Simulation summary

| crystal | space group | system | functional | remark | result |
|---|---|---|---|---|---|
| β-Si3N4(0001) with 6.0 OH and 6.0 NH per nm², carrying the product of Mo(CO)6 → Mo(CO)5* + CO | - | H2 adsorbed, in-plane cell area 1.50 nm² | ωB97M-V//r2SCAN+rVV10 | not checked against measurements; the slab has a lower form | molecular adsorption energy (negative if bound) -0.10 eV |
| polar orthorhombic (Pca21) ZrO2 with Ce on 6.25% of the cation sites | - | (111) film at +2% biaxial strain, one quasi-random Zr30Ce2O64 cell, single domain, axis 1 the long one and 3 along the polarization as counted from fluorite | PBEsol | not checked against measurements | piezoelectric constant d33,f of a clamped film (along its normal) -1.06 pm/V |
| bare Cu(111) | - | C atom (bonded to H, 2 C and Ru; one of 4 alike) of intact adsorbed tricarbonyl(1,3-cyclohexadiene)ruthenium, coverage 1.14 per nm² | r2SCAN on r2SCAN+rVV10 geometries | at best metastable, as a reacted form is lower; a charge-transfer final state, so the main line may lie higher | Bader charge of C (with the core hole, counting its charge) -1.09 e; adsorbate's gain of Bader electrons with the core hole (which overstates the charge transfer) 0.86 |
| aqueous conversion of [ZrF(H2O)7]³⁺ (dodecahedral, singlet) to [ZrF(H2O)8]³⁺ (tricapped trigonal prismatic, singlet) | - | mass-balanced with liquid-phase water | r2SCAN-D4/SMD//B3LYP-D4 with no outer waters | not checked against measurements | standard Gibbs energy change at 25 °C 16.2 kJ/mol |
| SiHCl₂ + OH abstraction channel of the gas-phase O + SiH₂Cl₂ reaction | - | - | CCSD(T)//ωB97X-D3(BJ) | the same calculation in ωB97M-V missed its lab check on activation energies | activation enthalpy at 298 K (from separated reactants, triplet path) 18.6 kJ/mol |
| a single Co adatom on Mo(110) | - | - | transition-state theory on RPBE with r2SCAN+rVV10's prefactor | the same calculation in r2SCAN+rVV10 missed its lab check on barriers; functionals disagree on its spin | rate per path of hopping in the easiest direction (25 °C) 88000 s⁻¹; rate per path of hopping in the easiest direction (100 °C) 2.8e+06 s⁻¹; rate per path of hopping in the easiest direction (250 °C) 1.4e+08 s⁻¹; rate per path of hopping in the easiest direction (400 °C) 1.3e+09 s⁻¹ |
| hydroxylated m-HfO₂(1̄11) with terminal and bridging OH coverages of 2.3 and 2.3 nm⁻² | - | Cl atom (in Cl2Hf; bonded to Hf) of the adsorbed product of the step O-H* + O-HfCl3* → (O)2HfCl2* + HCl (earlier: HfCl4 binds at O-H and loses Cl as HCl), adsorbate coverage of 0.76 per nm² | HSE06 ΔSCF on r2SCAN+rVV10 geometries | not checked against measurements; the product may have lower forms | core-level Cl 2p3/2 binding-energy shift (relative to Cl bonded to Hf in gaseous HfCl4) -1.85 eV |
| MoP | P-6m2 | r2SCAN structure | PBEsol | - | product ρλ of resistivity and mean free path (constant mean free path, along a) 12.6 ×10⁻¹⁶ Ω m²; product ρλ of resistivity and mean free path (constant mean free path, along c) 8.99 ×10⁻¹⁶ Ω m²; product ρλ of resistivity and mean free path (constant mean free path, from the conductivity's mean over directions) 11.1 ×10⁻¹⁶ Ω m² |
| near-interface Si dangling bond with three Si neighbours in Al:HfO₂/SiO₂/Si(001) | - | 0.7 Å from the bottom SiO₂/Si(001) interface (interface 4), on the Si side | HSE06 | one site in one model | net spin moment (charge state 0) 1 μB; length of the Si atom's shortest bond, to Si (charge state 0) 2.315 Å; intrinsic atomic orbital (IAO) charge of the Si atom (charge state 0) -0.04 e; largest Hirshfeld spin of one atom, on Si (charge state 0) 0.55 μB |
| HCl(ads) on TaSi₂(101̄2) with Si termination | - | - | r2SCAN+rVV10//rev-vdW-DF2 | the same calculation in rev-vdW-DF2 missed its lab check on binding energies | harmonic free energy of adsorption at 10 Pa (200 °C) 0.72 eV; harmonic free energy of adsorption at 10 Pa (300 °C) 0.91 eV; harmonic free energy of adsorption at 10 Pa (400 °C) 1.10 eV |
| interstitial H in the near-interface region of a pseudomorphic Al₀.₂₅Ga₀.₇₅As/GaAs(001) heterostructure | - | 5.6 Å into the Al0.25Ga0.75As from interface 1, bonded to 1 As + 1 Ga at charge +1, bonded to 1 Al at charge -1 | HISS | one site in one model; a metastable level in HSE06; the same calculation in HSE06 missed its lab check | transition level above valence band of GaAs (+1/0) 1.38 eV; transition level above valence band of GaAs (0/-1) 0.41 eV |
| Ru vacancy on Ru/Si-terminated Pnma Ru2Si(010) | - | bulk-truncated surface | PBEsol | the same calculation in r2SCAN missed its lab check on pure metals' adatoms; a lower path may exist; this ideal face wouldn't be stable in equilibrium | migration barrier (along [100]) 1.59 eV; activation energy of diffusion, formation plus migration (along [100], stoichiometric crystal at 300 °C) 2.45 eV; migration barrier (across [100]) 2.26 eV; activation energy of diffusion, formation plus migration (across [100], stoichiometric crystal at 300 °C) 3.12 eV; migration barrier counted from the lowest metastable state on its path (across [100]) 2.26 eV |